{"compound": "aluminum nitride", "space_group": "P6₃mc", "system": "ordered Zn-for-Al substitution (1 per 8 Al sites), wurtzite structure, neutral Al7ZnN8 cell of symmetry P3m1, in tension along [0001], other stresses relaxed", "method": "r2SCAN", "shortest Al–N bond length at peak stress among bonds present in the unstrained crystal [angstrom]": 1.87, "largest separation of initially neighbouring aluminum and nitrogen atoms at the highest stress reached [angstrom]": 2.34, "shortest Zn–N bond length at peak stress among bonds present in the unstrained crystal [angstrom]": 2.08, "largest separation of initially neighbouring zinc and nitrogen atoms at the highest stress reached [angstrom]": 2.22}